Computed values

CrMo3C2N2 (P-6m2), (11-20) facet, 5.6 Å film / DFT (r2SCAN) (remark: doubtful) / density of states N(E) averaged over approximately EF ± 0.2 eV: 0.735 states/eV per atom